With DD-RSH-CAM, we obtain for substitutional Er on the W site in 2H-WSe$_{2}$ a d$_{NN}$(Er–Se) at q = 0 of 2.69 Å, an Er dopant offset from the lattice site at q = 0 of 0.02 Å, a d$_{NN}$(Er–Se) at q = -1 of 2.68 Å, an Er dopant offset from the lattice site at q = -1 of 0.01 Å, a d$_{NN}$(Er–Se) at q = -2 of 2.69 Å and an Er dopant offset from the lattice site at q = -2 of 0.01 Å.